formula, symmetry, system, functional, remark, result
Sr₃Sc₄O₉, R32, -, an optimally tuned hybrid (PBE-based), -, tuned share of exact exchange at short range 26.7 %; spread of the Wannier function that it's tuned on 1.28 Å²
Ca₃Bi₂Te₆, R3̄m, -, r2SCAN+rVV10, -, net magnetic moment 0.00 μB per atom
Sb2Se, P-3m1, -, HSE06+D3, -, formation energy -0.13 eV per atom
Fe₂Sc₂S₅, Cmc2₁, -, r2SCAN, -, bulk modulus 88 GPa
Hf₂Pd₂In, P4/mbm, -, PBEsol, -, volume 18.6 Å³ per atom
Mo₃Si₄, I4̄3d, -, r2SCAN, -, net magnetic moment 0.00 μB per atom
MgBeSn₂As₄, I4̄, -, "HSE06 with spin-orbit coupling where it matters, at 300 K", -, density-of-states mass of the electrons in HSE06 0.29 mₑ
Hg₈In(111̄) slab, C2/m, -, r2SCAN+rVV10, -, work function 4.43 eV
Pb4Hf3TiO12, Pm, "gap: own, wavelength: 589, thickness: 500", "r2SCAN with independent particles and r2SCANh's gap, at 589 nm", -, "refractive index at 589 nm, if that lies below the direct gap 2.39; birefringence at 589 nm, if that lies below the direct gap 0.044"
ZrSi₂O₆, C2/c, -, HSE06, without LO-TO splitting, highest zone-center phonon frequency 1116 cm⁻¹
Ti₄GaAl₅, P4/m, -, r2SCAN, -, density 4.15 g/cm³; states at Fermi level 0.56 per eV per atom
rock-salt lanthanum bismuthide, -, -, "r2SCAN, intrinsic part, bands filled at 300 K", -, spin Hall conductivity in r2SCAN with the spin along its own flow 0 ħ/e S/cm; spin Hall conductivity in r2SCAN -76 ħ/e S/cm